Calculated properties

Q: What does PBEsol+DMFT give for the Mo_Sn defect in chalcopyrite zinc tin diphosphide (I4̄2d, #122) (1 in 10)?
A: The long-time d-shell moment in the paramagnet (maximum over sites) is 1.695 μB and the largest instantaneous d-electron local moment is 2.280 μB.